crystal  space group  case  method  calculated band gap [eV]
Pt2CdZn  Pmmm  -  LDA  0.00
orthorhombic CaCuGa$_3$  F222  -  HSE06  0.00
monoclinic Pb$_3$Zn$_3$Te$_5$Se  Cm  -  HSE06  1.02
rhombohedral SrCaNI  R3m  in the SrCaNBr lattice  WC  1.89
trigonal InGa$_5$P$_6$  P31m  -  LDA  1.03
Cs2RbGaF6  Fm-3m  -  HSE06  8.51
tetragonal TaRh$_2$Zn  I4/mmm  -  r2SCAN  0.00
tetragonal Pd$_5$AuCu$_2$  I4/mmm  -  HSE06  0.00